{"formula": "Cs2AgBiCl6 double perovskite", "case": "(111) surface", "xc": "DFT (r2SCAN)", "surface energy γ [J m-2]": 0.19}
{"formula": "Ga10 O19 Si2", "sg": "Cmc21", "case": "(010) surface", "xc": "DFT (r2SCAN)", "surface energy γ [J m-2]": 1.19}
{"formula": "B1 Pt1 Re5", "sg": "Cmcm", "case": "(113) surface", "xc": "DFT (r2SCAN)", "surface energy γ [J m-2]": 3.07}
{"formula": "NaSn2(PO4)3", "sg": "R-3", "case": "(01-12) surface", "xc": "DFT (r2SCAN)", "remark": "may be polar", "surface energy γ [J m-2]": 1.40}
{"formula": "Hf1 O6 Sr2 Ta1", "sg": "P21/c", "case": "(010) surface", "xc": "DFT (r2SCAN)", "surface energy γ [J m-2]": 1.29}
{"formula": "Si2 Sm1 Tc2", "sg": "I4/mmm", "case": "(112) surface", "xc": "DFT (r2SCAN)", "surface energy γ [J m-2]": 1.82}
{"formula": "N9 Sc2 Ti6 W1", "sg": "R3m", "case": "(01-12) surface", "xc": "DFT (r2SCAN)", "surface energy γ [J m-2]": 1.40}
{"formula": "N2 O1 Zr6", "sg": "Pnnm", "case": "(111) surface", "xc": "DFT (r2SCAN)", "surface energy γ [J m-2]": 2.01}
{"formula": "Be2 Ge1 N4 Si1", "sg": "I-42m", "case": "(001) surface", "xc": "DFT (r2SCAN)", "surface energy γ [J m-2]": 2.73}
{"formula": "Br4 Cd1 Pb1", "sg": "P2/c", "case": "(11-1) surface", "xc": "r2SCAN+rVV10", "surface energy γ [J m-2]": 0.22}
{"formula": "Br2 Ge1 Sb2", "sg": "P-3m1", "case": "(11-23) surface", "xc": "r2SCAN+rVV10", "surface energy γ [J m-2]": 0.37}
{"formula": "As1 In3 Se3", "sg": "Cm", "case": "(010) surface", "xc": "DFT (r2SCAN)", "surface energy γ [J m-2]": 0.42}